Simulation summary

DFT-r2SCAN run on InGaZnO4 in the amorphous phase, O atom (bonded to 2 Ga and 1 Zn; 3.73 Å from the defect) at interstitial H (charge +1; as a hydroxyl; nearest metals Ga at 2.5 Å, Ga at 2.6 Å, In at 2.6 Å, Ga at 2.9 Å and Zn at 3.1 Å) (remark: such values missed their lab check; a learned potential made the glass) finished: quadrupole coupling C_Q of ¹⁷O = 4.71 MHz, field-gradient asymmetry η = 0.64